Simulation summary

Formula	Functional	Remark	Adatom adsorption energy, E_ads = E(slab+atom) − E(slab) − E(atom) [eV]
individual cobalt adatom on a two-monolayer pseudomorphic molybdenum film on Ru(0001)	r2SCAN+rVV10	this method missed its lab check on metal adatoms; functionals disagree on its spin; the added element's arrangement is assumed	-4.175
isolated Ag adatom on Rh(111) under 1.5% biaxial compressive strain	RPBE	the same calculation in r2SCAN+rVV10 missed its lab check on metal adatoms	-1.959